Task: estimate the DFT-r2SCAN result for WCaB₄ (Pbam).
Answer: electrons per atom (filled shells, W 5d) 4.8, band centre from the Fermi level (filled shells, W 5d) -3.63 eV, electrons per atom (filled shells, B 2p) 2.6 and band centre from the Fermi level (filled shells, B 2p) -4.11 eV

Task: estimate the DFT-r2SCAN result for Ni6ZnGa (P4/mmm).
Answer: electrons per atom (filled shells, Ga 4p) 2.6 and band centre from the Fermi level (filled shells, Ga 4p) -4.34 eV

Task: estimate the r2SCAN+rVV10 result for Cs4HCl2F (P2/m).
Answer: electrons per atom (filled shells, F 2p) 5.9 and band centre from the valence band top (filled shells, F 2p) -2.85 eV

Task: estimate the r2SCAN+U result for TlPbNpBr6 (P-31c).
Answer: electrons per atom (filled shells, Tl 6s) 2.0, band centre from the valence band top (filled shells, Tl 6s) -4.18 eV, electrons per atom (filled shells, Tl 6p) 0.7, electrons per atom (filled shells, Pb 6s) 2.0, band centre from the valence band top (filled shells, Pb 6s) -7.11 eV and electrons per atom (filled shells, Pb 6p) 1.3

Q: What does DFT-r2SCAN give for WP (P-6m2)?
A: The electrons per atom (filled shells, W 5d) is 5.3, the band centre from the Fermi level (filled shells, W 5d) is -3.82 eV, the electrons per atom (filled shells, P 3p) is 3.5 and the band centre from the Fermi level (filled shells, P 3p) is -5.51 eV.

Q: What does r2SCAN+U give for Np₂CdTl₃O₉ (P-3m1)?
A: The electrons per atom (filled shells, Np 6d) is 1.7, the band centre from the Fermi level (filled shells, Np 6d) is -3.71 eV, the electrons per atom (filled shells, Np 5f) is 3.6, the band centre from the Fermi level (filled shells, Np 5f) is -1.57 eV, the electrons per atom (filled shells, O 2p) is 4.6 and the band centre from the Fermi level (filled shells, O 2p) is -2.15 eV.

Q: What does DFT-r2SCAN give for Ga₉Co₃Yb₂ (Cmcm)?
A: The electrons per atom (filled shells, Yb 5d) is 2.3, the band centre from the Fermi level (filled shells, Yb 5d) is -3.63 eV, the electrons per atom (filled shells, Yb 4f) is 13.7, the band centre from the Fermi level (filled shells, Yb 4f) is -0.34 eV, the electrons per atom (filled shells, Co 3d) is 8.0 and the band centre from the Fermi level (filled shells, Co 3d) is -1.46 eV.

Q: What does DFT-r2SCAN give for Tb2FeGa8 (P4/mmm)?
A: The electrons per atom (filled shells, Tb 5d) is 2.6, the band centre from the Fermi level (filled shells, Tb 5d) is -2.84 eV, the electrons per atom (filled shells, Fe 3d) is 6.9, the band centre from the Fermi level (filled shells, Fe 3d) is -2.33 eV, the electrons per atom (filled shells, Ga 4s) is 1.1 and the band centre from the Fermi level (filled shells, Ga 4s) is -6.36 eV.

Task: estimate the DFT-r2SCAN result for Ga₆Sc₂La (P6/mmm).
Answer: electrons per atom (filled shells, La 5d) 2.3, band centre from the Fermi level (filled shells, La 5d) -2.29 eV, electrons per atom (filled shells, La 4f) 0.1, band centre from the Fermi level (filled shells, La 4f) -1.78 eV, electrons per atom (filled shells, Sc 3d) 1.7 and band centre from the Fermi level (filled shells, Sc 3d) -1.34 eV

Q: What does r2SCAN+U+rVV10 give for Ba2FeO3Br (P4/nmm)?
A: The electrons per atom (filled shells, Ba 5p) is 5.9, the band centre from the valence band top (filled shells, Ba 5p) is -10.75 eV, the electrons per atom (filled shells, Fe 3d) is 5.8, the band centre from the valence band top (filled shells, Fe 3d) is -5.17 eV, the electrons per atom (filled shells, O 2p) is 5.3 and the band centre from the valence band top (filled shells, O 2p) is -1.73 eV.

Task: estimate the DFT-r2SCAN result for GaZn₅Cu₆ (Cmmm).
Answer: electrons per atom (filled shells, Cu 3d) 9.8, band centre from the Fermi level (filled shells, Cu 3d) -3.55 eV, electrons per atom (filled shells, Zn 3d) 10, band centre from the Fermi level (filled shells, Zn 3d) -7.83 eV, electrons per atom (filled shells, Ga 4s) 1.4 and band centre from the Fermi level (filled shells, Ga 4s) -7.40 eV

Task: estimate the r2SCAN+U+rVV10 result for Cu₂KTeCl₈ (P-1).
Answer: electrons per atom (filled shells, Te 5p) 2.6, electrons per atom (filled shells, Cl 3p) 5.5 and band centre from the valence band top (filled shells, Cl 3p) -2.78 eV

Q: What does DFT-r2SCAN give for Ni3Cu3Zn2B (P-62m)?
A: The electrons per atom (filled shells, Ni 3d) is 8.9, the band centre from the Fermi level (filled shells, Ni 3d) is -1.98 eV, the electrons per atom (filled shells, Cu 3d) is 9.8, the band centre from the Fermi level (filled shells, Cu 3d) is -3.20 eV, the electrons per atom (filled shells, Zn 3d) is 10 and the band centre from the Fermi level (filled shells, Zn 3d) is -7.62 eV.

Q: What does DFT-r2SCAN give for AgRu₄Y₅ (P4/mmm)?
A: The electrons per atom (filled shells, Y 4d) is 2.1, the band centre from the Fermi level (filled shells, Y 4d) is -1.84 eV, the electrons per atom (filled shells, Ru 4d) is 7.5, the band centre from the Fermi level (filled shells, Ru 4d) is -1.54 eV, the electrons per atom (filled shells, Ag 4d) is 9.8 and the band centre from the Fermi level (filled shells, Ag 4d) is -5.23 eV.

Task: estimate the DFT-r2SCAN result for TaHfSb (I4/mmm).
Answer: electrons per atom (filled shells, Sb 5p) 3.6 and band centre from the Fermi level (filled shells, Sb 5p) -4.40 eV

Task: estimate the DFT-r2SCAN result for AlCa₄Ge₃ (Pmm2).
Answer: electrons per atom (filled shells, Al 3p) 2.8, band centre from the Fermi level (filled shells, Al 3p) -1.91 eV, electrons per atom (filled shells, Ge 4s) 1.6, band centre from the Fermi level (filled shells, Ge 4s) -8.52 eV, electrons per atom (filled shells, Ge 4p) 3.7 and band centre from the Fermi level (filled shells, Ge 4p) -2.42 eV